| compound | space group | functional | remark | hole conductivity effective mass (directional harmonic mean) [mₑ] |
|---|---|---|---|---|
| trigonal SnGe2SeTe2 | P3m1 | GLLB-SC | doubtful | 0.207 |